First-principles data

Q: What does DFT-r2SCAN give for MoBe8Sn4Si3P16 (#82)?
A: The E_f is -0.30 eV atom⁻¹.

Task: estimate the r2SCAN+U result for Sr12Co6GeSi11O42 (#1).
Answer: maximum local magnetic moment 2.51 Bohr magnetons, μ_0M_s 0.00 T and energy by which FM order is favored over the best competing order -3 meV per magnetic atom

Q: What does DFT-r2SCAN give for Li2CaO2 (#164)?
A: The net spin moment is 0.00 μ_B/atom.

Task: estimate the DFT-r2SCAN result for the (210) surface of Mg3CdSe4 (P-43m).
Answer: specific surface energy 0.74 J m⁻²